DFT-r2SCAN predicts that 2H-SiC (initial structure: wurtzite) has an energy relative to the P3m1 structure of 3.86 meV/atom.